First-principles data

Task: estimate the DFT (r2SCAN) result for an isolated 0.65 nm thick (11-20) slab of hexagonal molybdenum phosphide (P-6m2, #187) (4 atomic layers, with 5.6 F atoms/nm² adsorbed in an ordered layer on the top face).
Answer: vertical distance of fluorine above the slab's uppermost atom 1.54 Å and closest contact distance from adsorbed fluorine to any molybdenum atom 1.88 Å